| Formula | Space group | Case | Method | Remark | E_vac − EF [eV] |
|---|---|---|---|---|---|
| Mg5Pt3 | I4/mcm | (101) surface, 7.0 Å slab | HISS | - | 3.62 |
| CoPt3 | R-3m | (11-20) surface, 4.1 Å film | HSE12s | - | 4.59 |
| TaNbC2 | R3m | (11-20) surface, 4.6 Å slab | r2SCAN meta-GGA | - | 3.87 |
| PtAuSn4 | P4/mmm | (101) surface, 11.4 Å slab | AM05 | - | 3.92 |
| Co5Pt2 | C2/m | (100) surface, 8.0 Å film | DFT (PBEsol) | - | 4.68 |
| HfPtNiZn | I-4m2 | (100) surface, 5.9 Å film | HSEsol | - | 4.18 |
| Pd2SnP | Pnma | (010) surface, 9.2 Å slab | r2SCAN meta-GGA | - | 4.69 |
| Rh2In2Sn | - | (10-10) film, about 8 Å thick (on the ordered crystal's own axes) | HSEsol+SOC | - | 4.57 |
| NiNb2S4Se2 | C2/m | two-dimensional crystal, number of layers: 2 | SG4 | - | 5.28 |
| AuAgIn | I4mm | (110) surface, 15.2 Å slab | MVS | - | 4.38 |
| TiMo2RuN4 | P-3m1 | (11-20) surface, 5.7 Å slab | HSE06 hybrid DFT | - | 4.15 |
| W3Te4 | - | (10-11) slab, with a thickness of about 14 Å | DFT-LDA | - | 4.99 |
| FeCo5Al6 | Cmmm | (010) surface, 6.0 Å film | HISS | doubtful | 4.69 |
| SnGe2Te6 | C2/c | (110) surface, 8.7 Å slab | r2SCAN meta-GGA | - | 5.31 |
| CaMg2Cu4 | - | (100) slab, about 8 Å thick, orientation given in the ordered crystal's axes, with silver in place of the outermost copper | r2SCAN meta-GGA | - | 4.12 |
| TiIn2 | Cmmm | (010) surface, 13.1 Å film | r2SCAN meta-GGA | - | 3.97 |
| Ni2AgAl3 | P4/mmm | (110) surface, 4.1 Å film | HSE06 hybrid DFT | doubtful | 4.53 |
| Ca2LaIr | Pnma | (100) surface, 7.5 Å film | HSEsol | - | 2.63 |
| TiSnSSe3 | Pm | two-dimensional crystal, layer count 1 | rev-vdW-DF2 | doubtful | 5.90 |
| Al2C | P-3m1 | (11-20) surface, 7.7 Å slab | HSE06 hybrid DFT | - | 4.69 |
| Fe4Al3 | - | (001) slab, ~10 Å thick ({100} of the parent cubic lattice), outermost Al replaced by Si | DFT-LDA | - | 4.61 |
| Co2AuCu3Sn6 | P312 | (11-20) surface, 3.5 Å slab | DFT-LDA | - | 4.73 |
| Au6Zn8Ga | R-3 | (10-11) surface, 11.9 Å slab | DFT (PBEsol) | doubtful: the cells may differ in a second way, such as a distortion that only some of them made, so their differences needn't come from the stated change | 4.75 |
| TaMo10 | C2/m | (100) surface, 16.8 Å film | v2-sregTM | doubtful: the cell may not be fully relaxed | 3.82 |